We ran HSE06-D3(BJ)//r²SCAN+rVV10 on the etch step (*O)SiF3 + HCl(g) + H2O(g) → *OH + H2O(g) + SiClF3(g) (HCl breaking the last Si-O back bond, with H2O as the proton's relay; once the site has reacted with 2 HF) on α-cristobalite SiO2(101) surface with 4.9 single silanols/nm² (1.63 nm² supercell) (remark: not checked against measurements; a proton is already shared or passed in the adsorbed state) and found that its ΔE_ads of the co-adsorbed reactant pair (negative if favorable) is -1.11 eV.